First-principles data

## WNiPt6 (space group #139)
r2SCAN meta-GGA results
states at the Fermi level per eV per atom of its element (W 5d): 0.67
states at the Fermi level per eV per atom of its element (Ni 3d): 0.68
states at the Fermi level per eV per atom of its element (Pt 5d): 0.55

## Ca2Rh5ZnAs2 (space group P4/mbm)
r2SCAN meta-GGA results
states at the Fermi level per eV per atom of its element (Ca 3d): 0.086
states at the Fermi level per eV per atom of its element (Rh 4d): 0.32
states at the Fermi level per eV per atom of its element (Zn 3d): 0.007
states at the Fermi level per eV per atom of its element (As 4s): 0.042
states at the Fermi level per eV per atom of its element (As 4p): 0.14

## K4MgCdSn2 (space group #187)
r2SCAN meta-GGA results
states at the Fermi level per eV per atom of its element (Cd 4d): 0.001
states at the Fermi level per eV per atom of its element (Sn 5s): 0.00
states at the Fermi level per eV per atom of its element (Sn 5p): 0.042

## Y2Ru2Zn (space group Immm)
r2SCAN meta-GGA results
states at the Fermi level per eV per atom of its element (Y 4d): 0.48
states at the Fermi level per eV per atom of its element (Ru 4d): 0.84
states at the Fermi level per eV per atom of its element (Zn 3d): 0.020